{"formula": "gas-phase reaction HCl + cyclo[OSiH2OSiH2OSiH2] → HOSiH2OSiH2OSiH2Cl", "case": "second reactant: a molecular model of a siloxane ring of three Si; surface modeled: silica", "xc": "r2SCAN-D4//ωB97X-D3(BJ)", "remark": "not checked against measurements; part of the path wasn't followed, so the barrier may be higher", "298 K activation enthalpy for the singlet channel measured from the separated-reactant asymptote [kJ/mol]": 73.6}
{"formula": "gas-phase abstraction Ti(N(CH3)2)4 + CH3 → Ti(CH3NCH2)(N(CH3)2)3 + CH4", "xc": "PW6B95-D3(BJ)//ωB97X-D3(BJ)", "remark": "the same calculation in ωB97M-V missed its lab check on activation energies", "activation enthalpy at 298 K relative to the separated reactants on the doublet surface [kJ/mol]": 19.1}
{"formula": "gas-phase reaction AuMe3(PMe3) + NH3 → AuMe2(NH2)(PMe3) + CH4", "xc": "ωB97M(2)//PBE0-D3(BJ)", "remark": "not checked against measurements; the barrier from the reactants' complex may be much higher", "one-step activation enthalpy at 298 K relative to the separated reactants [kJ/mol]": 173.3}
{"formula": "the gas-phase reaction CH3CH2OH + Si(OH)(OSiH3)3 → H2O + Si(OSiH3)3(OCH2CH3)", "case": "second reactant: a molecular model of a lone silanol; surface modeled: silica", "xc": "PBE0-D3(BJ)//ωB97X-D3(BJ)", "remark": "not checked against measurements", "298 K activation enthalpy for the singlet channel measured from the separated-reactant asymptote [kJ/mol]": 65.1}
{"formula": "gas-phase reaction B(tBu)3 → BH(tBu)2 + Me2C=CH2", "xc": "r2SCAN-D4//PBE0-D3(BJ)", "remark": "the same calculation in ωB97M-V missed its lab check", "one-step activation enthalpy at 298 K [kJ/mol]": 111.7}
{"formula": "gas-phase reaction GaH2Cl → GaH + HCl", "xc": "r2SCAN-D4//PBE0-D3(BJ)", "remark": "not checked against measurements", "one-step activation enthalpy at 298 K [kJ/mol]": 203.7}
{"formula": "gas-phase reaction Al(acac)(CH3)2 → Al(CH3C(O)CHC(CH2)O)(CH3) + CH4", "case": "acac: acetylacetonate", "xc": "optB88-vdW//PBE0-D3(BJ)", "remark": "the same calculation in ωB97M-V missed its lab check on main-group barriers", "ΔH‡(298 K), single step [kJ/mol]": 205.2}
{"formula": "the gas-phase protolysis TiCl4 + CH3CH(CH3)OH → Ti(CH3CH(CH3)O)Cl3 + HCl", "xc": "PW6B95-D3(BJ)//ωB97X-D3(BJ)", "remark": "the same calculation in ωB97M-V missed its lab check on activation energies", "298 K activation enthalpy for the singlet channel measured from the separated-reactant asymptote [kJ/mol]": 12.3}